{"formula": "Al4Ga4NP7", "sg": "Cm, #8", "xc": "PET-OMAD-S (machine-learned potential)", "Debye temperature (elastic) [K]": 455.0}
{"formula": "Al3AsGa3P5", "sg": "Pmm2, #25", "xc": "GFN1-xTB (tight binding)", "Debye temperature (elastic) [K]": 380.1}
{"formula": "GeHfN2", "sg": "P4/mmm, #123", "xc": "revPBE", "Debye temperature (elastic) [K]": 423.0}
{"formula": "ordered Cd0.5Zn0.5Se", "sg": "P-4m2, #115", "xc": "SevenNet-l3i5+D3(BJ) (machine-learned potential)", "Debye temperature (elastic) [K]": 186.8}
{"formula": "C2MoTi", "sg": "P4/mmm, #123", "case": "constrained to the TiZrC2 lattice", "xc": "DFT-PBEsol", "Debye temperature (elastic) [K]": 707.7}
{"formula": "CaMgOS", "sg": "Cm, #8", "xc": "MACE-MPA-0+D3(BJ) (machine-learned potential)", "Debye temperature (elastic) [K]": 352.3}
{"formula": "LiPd", "sg": "R-3m", "xc": "SevenNet-l3i5 (machine-learned potential)", "Debye temperature (elastic) [K]": 287.8}
{"formula": "HgMg5Se2Te4", "sg": "P3m1, #156", "xc": "DFT-PBE", "Debye temperature (elastic) [K]": 184.0}
{"formula": "MgPb3", "sg": "P-6m2, #187", "xc": "DFT-PBE", "Debye temperature (elastic) [K]": 102.3}
{"formula": "ordered W0.5Mo0.5N", "sg": "Pmc21, #26", "xc": "DFT-PBEsol", "Debye temperature (elastic) [K]": 655.0}
{"formula": "ordered Zr0.5Ti0.5N", "sg": "P4/mmm, #123", "xc": "optB88-vdW", "Debye temperature (elastic) [K]": 754.5}
{"formula": "AlGaPSb", "sg": "Pm, #6", "xc": "PET-OMat-S (machine-learned potential)", "Debye temperature (elastic) [K]": 330.4}